DFT results

crystal, space group, system, theory, remark, result
dissociation of aqueous [Sc(HO₂)(H₂O)₅]²⁺ into [Sc(HO₂)(OH)(H₂O)₄]⁺ and H⁺, -, "ligand, in any protonation state: peroxide", r²SCAN-D4/SMD//B3LYP-D4 with no outer waters and a literature proton hydration energy, the same calculation in ωB97M-V/SMD missed its lab check; the method's mean absolute error on like measurements is 4.0 log units, acid dissociation exponent at 25 °C 3.9
beta-Si3N4, P63/m, Ir on Si's site, DD-RSH-CAM, -, "closest iridium–nitrogen distance, charge state +2 1.81 angstrom; Ir dopant offset from the lattice site at q = +2 0.19 angstrom; closest iridium–nitrogen distance, charge state +1 1.81 angstrom; Ir dopant offset from the lattice site at q = +1 0.27 angstrom; closest iridium–nitrogen distance, charge state 0 1.85 angstrom; Ir dopant offset from the lattice site at q = 0 0.35 angstrom"
(110) surface of silicon with every outermost atom terminated by a single hydrogen atom, -, "etch step (*Si)(*SiH)2SiH + HF(g) + H2O(g) → (*SiH)2SiHF + *SiH + H2O(g) (HF breaking the Si-Si back bond, with H2O as the proton's relay), 1.25 nm² supercell", r²SCAN+rVV10, the saddle covers only part of the step, change Δp in the outward component of the cell's electric dipole moment from the starting surface to the activated complex 0.34 e Å; Hirshfeld charge at the saddle point on the F atom taking part in the reaction -0.14 e; Hirshfeld charge at the saddle point on the O atom taking part in the reaction -0.08 e
amorphous In-Ga-Zn oxide (In:Ga:Zn = 2:2:1), -, "Zn atom (neighbours O at 1.98, 2.00, 2.01 and 2.19 Å; H at 1.66 Å; nearest metal Ga at 3.02 Å; 1.66 Å from the defect) at interstitial H (charge 0; as H on metal; nearest metals Zn at 1.7 Å, Ga at 1.9 Å, In at 2.9 Å, Ga at 3.1 Å and In at 3.1 Å)", LAK on r²SCAN geometries, a learned potential made the glass; the structure isn't a minimum in HSE06; this form is never the stable one in HSE06, integrated s spin density within the atom's PAW sphere -0.005 electrons; atomic p spin population (PAW sphere) 0.006 electrons; local d spin magnetization in the PAW sphere 0.092 electrons
gaseous ZnEtCl, -, -, PBE0-D3(BJ), -, molecular dipole moment 2.74 D; HOMO eigenvalue -7.98 eV; calculated E_LUMO − E_HOMO 7.28 eV; ZPE 173.3 kJ mol⁻¹; standard entropy S° at 298 K 331 J/(mol K); harmonic frequency of the mode with the highest IR intensity 3037 cm-1
Σ83 (119)[1-10] symmetric tilt grain boundary in rock-salt TiN, -, -, RPBE, not checked against measurements, σ_GB (grain boundary energy) 1.794 J m⁻²
reaction Ti(CH₃NCH₂)* → Ti* + CH₃NCH₂* on Al-terminated Al₃Ti(110), -, -, harmonic transition-state theory on r²SCAN+rVV10//rev-vdW-DF2, the same calculation in rev-vdW-DF2 missed its lab check on barriers, "log10(k_f/s⁻¹) at 200 °C -3.1; log10(k_f/s⁻¹) at 300 °C -0.3; log10(k_f/s⁻¹) at 400 °C 1.6; log10 of the reverse rate coefficient in s⁻¹ per surface site at 300 °C, for unit coverages of the reacting species 11.1"
the aqueous cleavage of the Si-N bond of Si(NH2)3-NHSi(CH3)3 (a cluster model of SiCN) by acid hydrolysis with H3O⁺, -, "3 further explicit waters, etchant at 1 mol/L, associative path", ωB97M-V/C-PCM//B3LYP-D4, "this method missed its lab check; probably overstates the barrier, as another protonated group would leave first; ωB97M-V's Si-N barriers are far below those from measured etch rates", "overall free-energy barrier ΔG‡ (25 °C, largest climb from the reactants or any earlier minimum) 52.5 kJ mol⁻¹; log10(k_Eyring/s⁻¹) per bond at 25 °C with 1 mol/L etchant 3.6"
the fourth transition state in the aqueous cleavage of the Si-N bond of Si(OH)3-NHSiH3 (a cluster model of silicon nitride) by NH3, -, "3 further explicit waters, etchant at 1 mol/L, associative path; at this point: Si-N breaks", ωB97M-V/SMD//B3LYP-D4, -, Wiberg bond index (WBI) for the Si-N bond to the departing group 0.17; intrinsic atomic orbital (IAO) charge on the Si center 1.82 e; net atomic charge of the leaving N from IAO population analysis -0.98 e
germanium (Ge), -, "Hᵢ, in the q = +1 charge state", HSE06, "rough, as an atom is too loosely held to be harmonic", H–Ge bond-stretching stiffness for each of the 2 Ge atoms closest to H 5.9 eV/Å²; H–Ge bond-stretching force constant k (3rd–8th closest Ge atoms) 0.4 eV/Å²
non-crystalline SiO₂ carrying 4.1 Si-CH₃ terminations per nm² of surface, -, "O atom (in a molecule with no bond to the surface; bonded to C and Si; one of 3 alike) of intact adsorbed (3-aminopropyl)triethoxysilane, surface coverage 0.69 nm⁻²", r²SCAN ΔSCF on r²SCAN+rVV10 geometries, "its lab check passed, but had no case like this; one small patch, and a learned potential made the glass", "O 1s core-level binding energy (CLBE, from the surface's pre-adsorption vacuum level, aligned to one measured peak) 536.94 eV; E_B(O 1s) − E_B(substrate O 1s) -0.40 eV; O 1s CLS in the initial-state approximation, relative to the substrate peak -0.47 eV; final-state component of the O 1s CLS (referenced to the substrate line) 0.07 eV"
bare Mo(110), -, "O atom (in C4O4W; bonded to C, and to 3 Mo of the surface) of the adsorbed product of the step W(CO)5* → W(CO)4* + CO* (earlier: W(CO)6 dissociates at its bond to CO), coverage 0.89 per nm²", r²SCAN on r²SCAN+rVV10 geometries, the product may have lower forms, "ground-state QTAIM charge of O -1.16 e; net Bader charge of the core-ionized oxygen atom, core-hole charge included -0.77 e; Bader electron gain ΔN of the adsorbate in response to core ionization (overestimates the transferred charge) 0.83"
dissociation of adsorbed Rh(CH₂CHCCH₂) into Rh* and CH₂CHCCH₂* on Rh(211), -, -, optB88-vdW//rev-vdW-DF2, the same calculation in rev-vdW-DF2 missed its lab check, "forward barrier E_a,fwd, referenced to the adsorbed reactant 0.44 eV"
"aqueous conversion of [Ni(C6H4O2)2(H2O)2]²⁻ (octahedral, triplet, ligand bound by 4 phenolic O) to [Ni(C6H4O2)2]²⁻ (tetrahedral, triplet, ligand bound by 4 phenolic O)", -, "balanced by liquid water; ligand, in any protonation state: catecholate", PBE0-D3(BJ)/SMD//B3LYP-D4 with no outer waters, not checked against measurements, standard Gibbs energy difference (products − reactants) at 25 °C -8.2 kJ mol⁻¹
anatase-phase TiO₂, -, "(100) film at +0.5% biaxial strain, space group Imma, the ideal anatase cell's axes, single domain at 0 K and fixed strain", r²SCAN+rVV10 with PBEsol's Born charges and ε∞, this method missed its lab check, through-thickness large-signal dielectric constant κ for a ±1 MV/cm field swing 54.8; out-of-plane induced polarization at 1 MV/cm 4.77 μC/cm2; out-of-plane energy storage density at 1 MV/cm 2.38 J/cm³
"near-interfacial V_O defect with one H atom added, a-SiO₂ on a-InGaZnO₄, model #2", -, "within non-crystalline InGaZnO₄, 1.2 Å from interface no. 1", TASK, one site in one model; shallow levels aren't counted; the passivant doesn't stay bonded at the defect; the defect moves or rebonds away from this site; its depth differs with its charge, "q(E_F = E_VBM), a-InGaZnO₄ 3 e; stable charge state at the CBM of amorphous InGaZnO₄ 1 e"
the aqueous cleavage of the Si-N bond of Si(OH)3-N(SiH3)2 (a cluster model of silicon nitride) by F⁻ with NH4⁺, -, "3 further explicit waters, etchant at 1 mol/L, its parts already together, associative path", ωB97M-V/SMD//B3LYP-D4, this method missed its lab check, ΔE_el(separated reactants → product complex) -61.8 kJ mol⁻¹
bare Pt(111) surface with adsorbed ethanethiol, -, "adsorbed as the whole molecule, 0.94 per square nanometre", rev-vdW-DF2, the same calculation in r2SCAN+rVV10 missed its lab check, adsorption energy (negative if bound) -1.50 eV
the reaction Ti(N(CH3)2)3(Cp)* → Ti(N(CH3)2)3* + (Cp)* on Si-terminated TiSi(210) (axes b < c < a), -, -, harmonic transition-state theory on RPBE//rev-vdW-DF2, "the reactant is unbound in this method, so this means little", log10(k_f/s⁻¹) at 200 °C -0.8; log10(k_f/s⁻¹) at 300 °C 1.6; log10(k_f/s⁻¹) at 400 °C 3.2
monoclinic HfO2, P21/c, "interstitial Cu, charge 0, spin 1/2, about C1 symmetry, nucleus: Cu with 4 O at 1.95 to 2.37 Å and 4 Hf at 2.57 to 2.74 Å, part of the defect and with the most spin", r²SCAN on HSE06 geometries, not checked against measurements; this charge is never the stable one, ⁶³Cu quadrupole coupling constant C_Q -39.5 MHz
Mo3Si, Pm-3n, "randomly placed Si atoms on Mo sites, 3.1 per 100 lattice sites, or 4% of the Mo sites", PBEsol, -, typical Si–Si NN distance 3.70 angstrom; typical d_NN(Si→Mo) 2.69 angstrom; typical Mo–Mo NN distance 2.42 angstrom
*HCOOH + *O → *HCOO + *OH on Ru(0001), -, -, harmonic transition-state theory on RPBE//rev-vdW-DF2, -, "log10 of the forward rate constant in site⁻¹ s⁻¹ at 200 °C and unit coverages 9.4; log10 of the forward rate constant in site⁻¹ s⁻¹ at 300 °C and unit coverages 10.0; log10 of the forward rate constant in site⁻¹ s⁻¹ at 400 °C and unit coverages 10.5; log10 of the reverse rate coefficient in s⁻¹ per surface site at 300 °C, for unit coverages of the reacting species 8.6"
the aqueous cleavage of the B-F bond of [BF3-F]⁻ by acid hydrolysis with H3O⁺, -, "3 further explicit waters, etchant at 1 mol/L, direct path with no adduct", ωB97M-V/SMD//B3LYP-D4, this method missed its lab check, "reactant complex (RC) electronic energy relative to infinitely separated reactants -37.8 kJ mol⁻¹; electronic energy of the transition state relative to the separated reactants (B-O forms, B-F breaks and 2 H transfers) 75.3 kJ/mol; ΔE_el(separated reactants → product complex) -9.6 kJ mol⁻¹"
gas-phase reaction Cu(OMe) → CuH + HCHO, -, -, PBE0-D3(BJ), not checked against measurements, "ΔH_rxn at 298 K 77.6 kJ mol⁻¹; reaction entropy ΔS_r (298 K, 1 bar) 129 J/(mol K)"
holes self-trapped as a peroxide in the +2 charge state in amorphous indium zinc oxide (In:Zn atomic ratio 2:1), -, -, DD-PBE0, "a learned potential made the glass; not checked against measurements, and a related check on crystals missed", inter-site SD of the +2/0 charge transition level (CTL) for sites at the top of the VB 0.11 eV; standard deviation among valence-band-edge sites of the +2/0 charge-state transition level referenced to the valence band maximum 0.09 eV
ZnTe, F-43m, interstitial Ru, r²SCAN+rVV10 with HSE06 band edges, "a lower state may be missing; spin-orbit coupling matters here, and is left out; less sure for a partly filled d or f shell; a charge may not be stable", (2-/0) CTL above the VBM 2.10 eV; (2-/0) CTL below the CBM 0.22 eV
reaction cyclo[CH2CH2CH2CHCHCH]* → chd* + H* on Si-terminated tetragonal MoSi2(112), -, "chd: 1,3-cyclohexadiene", rev-vdW-DF2, "this method missed its lab check; the barrier may be too low, as DFT didn't follow the whole path", "forward barrier E_a,fwd, referenced to the adsorbed reactant 0.91 eV"
"In-Ga-Zn oxide (amorphous, 3:1:1 metal atomic ratio)", -, "Zn atom (bonded to 4 O; 3.92 Å from the defect) at an O vacancy (charge +2; the missing O was bonded to 3 In and 1 Ga; nearest metals Ga at 2.1 Å, In at 2.5 Å, In at 2.5 Å, In at 2.7 Å and In at 3.3 Å)", r2SCAN, "not checked against measurements; a learned potential made the glass; without the cell's charged background, about 0.2 eV higher per unit of positive charge; with the core hole its sign may differ", initial-state Zn 1s core-level shift (CLS) from the mean Zn binding energy in the defect-free film 0.32 eV; initial-state Zn 1s core-level shift (CLS) from the same atom's binding energy in the pristine structure 0.20 eV
gas-phase dissociation AcOMe → CH3OCO + CH3, -, parent molecule: methyl acetate, B2GP-PLYP-D3(BJ)//ωB97X-D3(BJ), not checked against measurements, D_0 3.93 eV
Cu(111): Zn(C₂H₅)(acac)* -> Zn(C₂H₅)* + acac*, -, acac: acetylacetonate, r²SCAN+rVV10//rev-vdW-DF2, the same calculation in rev-vdW-DF2 missed its lab check, "forward barrier E_a,fwd, referenced to the adsorbed reactant 0.32 eV; E_a,app (from the gas-phase reactant) -1.36 eV"
clean Ru(0001) vs. SiOCH modelled as methylated a-SiO₂ with 2.8 Si-CH₃/nm² and 1.4 OH/nm², -, "initial uptake of tricarbonyl(2,3-dimethylbutadiene)ruthenium after the inhibitor aniline (100 Pa; a layer with a one-molecule gap in each cell wherever it stays), at 10 Pa precursor", transition-state theory on rev-vdW-DF2//r²SCAN+rVV10 (no better than guessing on published processes), "this method missed its lab check on sticking probabilities; first steps on ideal surfaces, not a film's selectivity; one patch of a glass that a learned potential made; the slab may have a lower form; this approach missed its lab check on selectivity; uptake on Ru(0001) may be too high; uptake on SiOCH is rough", base-10 logarithm of the uptake rate on Ru(0001) relative to SiOCH at 150 °C 14.3
[Cu(C₃H₂O₄)₂(H₂O)]²⁻ anion in water, -, "square pyramidal, doublet, ligand bound by 4 carboxyl O; ligand, in any protonation state: malonate", ωB97M-V/SMD//B3LYP-D4 with 12 explicit outer waters, -, total charge on the outer waters from IAO population analysis -0.48 e